Computed values

[r²SCAN+rVV10] tetragonal Ga3LiNa2Te6 (No. 122): formation energy from the elements = -0.68 eV atom⁻¹